DFT results

formula & system & functional & remark & result \\
\hline
tetragonal (P42/nmc) HfO$_2$ co-doped with La on 6.25% and Si on 3.12% of the cation sites, with compensating vacancies on 1.56% of the O sites & fully relaxed Hf$_{29}$La$_2$SiO$_{63}$ supercell, one special quasi-random structure & DFT-PBEsol & the same calculation in r2SCAN+rVV10 missed its lab check; the tetragonal cell is distorted, and is tetragonal only on average; the cell is held, and may deform if free; linear only in small fields; functionals disagree widely & orientationally averaged static dielectric constant, clamped cell 66.9; lowest principal static κ at fixed strain 23.6; intermediate principal component of the static permittivity tensor (clamped) 50.3; maximum principal static dielectric constant, strain-clamped 126.9 \\
4H-SiC & W interstitial ($\mathrm{W_{i}}$), 4H polytype, charge +1, spin 1/2, about C3v symmetry, nucleus: W with 6 C at 2.19 to 2.31 Å and 6 Si at 2.21 to 2.55 Å, part of the defect and with the most spin & r2SCAN on HSE06 geometries & transition-metal guests' couplings missed their lab check; the orbital term is left out, and may be large; the isotropic part lacks core polarization; in a test radical the isotropic part was over 25% off the all-electron value & axial hyperfine parameter b for ¹⁸³W (with A∥ = a + 2b) 14.2 MHz \\
a-InGaZnO (In:Ga:Zn = 2:2:1) & In atom (bonded to 5 O and 1 H; to 5 O without the defect; 2.03 Å from the defect) at interstitial H (charge -1; as H on metal; nearest metals In at 1.9 Å, In at 2.0 Å, In at 2.8 Å, In at 3.1 Å and In at 3.4 Å) & DFT-r2SCAN & such values missed their lab check, which had only other elements; a learned potential made the glass; usually not the lowest form at this charge & ¹¹⁵In quadrupole coupling C_Q (eQV_zz/h) -162 MHz; quadrupole asymmetry parameter η 0.46 \\
titanium–gold neutral-atom pair in isolation & spin-polarized (unrestricted), lowest state found & scalar-relativistic ωB97M-V & unlike r2SCAN's & net number of unpaired electrons at 0.35 Å 1 \\
gaseous Nb(SiCl2I)I4 & - & ωB97X-D3(BJ) & - & molecular dipole moment 0.36 D \\
surface reaction CH$_3$NH(ads) → CH$_2$NH(ads) + H(ads) on C49-TiSi$_2$(021) with Si termination (lattice parameters a < c < b) & - & r2SCAN+rVV10//rev-vdW-DF2 & not checked against measurements; the surface itself rearranges & energy change of the surface reaction, each species adsorbed on its own 0.53 eV \\
Cl/Pt(110) with 6.9 Cl atoms nm⁻² adsorbed on the originally clean surface & 0.87 nm² supercell & r2SCAN+rVV10 & its electronic state is in doubt; r2SCAN+rVV10's magnetism here may be an artefact & broken back-bond count per simulation cell 0.0 \\
dissociation of Al(CH$_3$CH(CH$_2$)CH$_3$)3F* into Al(CH$_3$CH(CH$_2$)CH$_3$)2F* and CH$_3$CH(CH$_2$)CH$_3$* on Al-terminated RuAl(100) & - & r2SCAN+rVV10//rev-vdW-DF2 & the same calculation in rev-vdW-DF2 missed its lab check; only an estimate, as no saddle converged & activation energy from the adsorbed reactant 1.06 eV \\